DFT results

When Ta<sub>2</sub>Ru<sub>5</sub>Co (space group #123) (under biaxial strain of +3% in the (100) plane, other dimensions fixed) is calculated with PET-OMat-S (machine-learned potential), the energy difference ΔE with respect to the unstrained lattice is 42.12 meV/atom and the ⟨σ<sub>∥</sub>⟩ (tension positive) is 14.44 GPa.
We ran DFT-PBEsol on ordered Ag<sub>2</sub>GeS<sub>2</sub>Te<sub>0.5</sub>Se<sub>0.5</sub> (space group #8) (remark: doubtful) and found that its harmonic mean of the directional hole effective masses is 0.150 m_0.
We ran PET-OMAD-S (machine-learned potential) on alpha-WO<sub>3</sub> (space group #130) (under uniaxial strain of -1.5% in the [001] direction) and found that its energy difference ΔE with respect to the unstrained lattice is 1.954 meV/atom and its uniaxial stress (+ tensile, − compressive) is -3.195 GPa.
We ran PET-OMat-S (machine-learned potential) on CoRu<sub>2</sub>Ni (space group #123) and found that its mean atomic volume is 12.3 Å³/atom.
We ran DFT (r2SCAN) on Ti3MoN4 (space group R-3m) (+3% biaxial strain in the (0001) plane) and found that its theoretical energy band gap is 0.00 eV.
When Ga<sub>3</sub>PBi<sub>2</sub> (space group #123) is calculated with PET-MAD-S 1.6 (machine-learned potential), the mean atomic volume is 22.5 Å³/atom.
We ran DFT (r2SCAN) on SnPtNi6 (space group P4/mmm) and found that its theoretical density is 11.29 g/cm3, its mean nearest-neighbour (NN) spacing is 2.560 angstrom, its cell length a is 3.663 angstrom, its length of lattice vector c is 14.60 angstrom and its average Pt-site bond length (12 nearest neighbors) is 2.568 angstrom.
We ran MS1 on UFe2P2 (space group P4/nmm) (+0.5% biaxial strain in the (001) plane) and found that its DOS within ~0.2 eV of E<sub>F</sub> is 0.846 states/eV per atom, its near-E<sub>F</sub> spin polarization is 42.63 % and its max. atomic spin moment m<sub>s</sub> is 0.294 μ_B.